First-principles data

| compound | system | functional | remark | E_ads (negative for stable adsorption) [eV] |
|---|---|---|---|---|
| Si(nPr)Cl3 adsorbed on amorphous SiO2 with 4.1 Si-CH3 per nm² | intact molecule, surface coverage 0.69 nm^-2 | RPBE-D3//r2SCAN+rVV10 | not checked against measurements; one small patch, and a learned potential made the glass | -0.58 |
| ZrCl4 adsorption on Si(100)-2×1 with a single F on each atom of every dimer | intact molecule, surface coverage 0.85 nm^-2 | RPBE-D3//r2SCAN+rVV10 | not checked against measurements; at best metastable, as a reacted form is lower in r2SCAN+rVV10 | -0.25 |
| SiCl4 adsorbed on bare α-Al2O3(1-102) | coverage 0.82 per nm², intact | HSE06-D3//r2SCAN+rVV10 | not checked against measurements; a bond of the surface opens | -2.24 |